DFT results

crystal; space group; functional; shear modulus [GPa]; Young's modulus [GPa]
stannite Ag2CdSnS4; -; r2SCAN+rVV10; 13; 36
Pd7TlGe2; C2/m; DFT (r2SCAN); 37; 103
Y3GaN; Pm-3m; r2SCAN+rVV10; 73; 175
CdSiN2; Pmc21; DFT (r2SCAN); 85; 221
antiperovskite Ca3PbO; Pm-3m; r2SCAN+rVV10; 52; 121
SmAgSi; P-62m; DFT (r2SCAN); 52; 131
Fe6Ge2B; P-62m; DFT (r2SCAN); 86; 222
Ca3Mo2O7; Cc; r2SCAN+U; 68; 177